{"compound": "Ga2Al3N5", "space_group": "I4/mmm", "system": "(001) surface, 10.3 Å film", "method": "LDA", "surface formation energy [J/m^2]": 1.70}
{"compound": "rhombohedral Ca3MgPd8", "space_group": "R3m", "system": "Ti dopant on a Ca site (next to 3 Ca, 1 Mg and 12 Pd), 1 in 12", "method": "r2SCAN", "lattice parameter along the a axis [Å]": 5.358, "lattice constant c [Å]": 26.41, "mean dopant–neighbour distance over the 16 closest atoms [Å]": 3.222, "volumetric strain based on volume per atom [%]": -0.467}
{"compound": "tetragonal Rh3Cu4", "space_group": "I4/mmm", "method": "PBEsol", "E_form [eV/atom]": 0.06}
{"compound": "tetragonal Sr8Ag", "space_group": "I4/mmm", "method": "PBEsol", "atomic volume [A^3/atom]": 45.7}
{"compound": "full-Heusler MnCo2Si", "system": "Ti dopant on a Co site, 1 in 16", "method": "r2SCAN", "lattice parameter along the a axis [Å]": 5.631, "mean dopant–neighbour distance over the 8 closest atoms [Å]": 2.534, "volumetric strain based on volume per atom [%]": 2.532}
{"compound": "tetragonal Ti4AgIn3", "space_group": "I4/mmm", "system": "neutral missing In atom (next to 4 In and 8 Ti), 32-atom cell", "method": "r2SCAN", "mean outward NN displacement Δr around the defect [Å]": -0.044, "largest host-atom relaxation distance [Å]": 0.124}
{"compound": "trigonal TaNb2Fe8Al", "space_group": "P3m1", "method": "r2SCAN", "mean density of states in a window of roughly ±0.4 eV centred on E_F [states/eV per atom]": 0.763, "spin polarisation in the vicinity of the Fermi level [%]": 19.79, "maximum local spin moment [Bohr magnetons]": 2.497}
{"compound": "rhombohedral ZrV3C4", "space_group": "R-3m", "system": "neutral missing C atom (next to 3 V and 3 Zr), 32-atom cell", "method": "HSE06", "mean density of states in a window of roughly ±0.4 eV centred on E_F [states/eV per atom]": 0.372}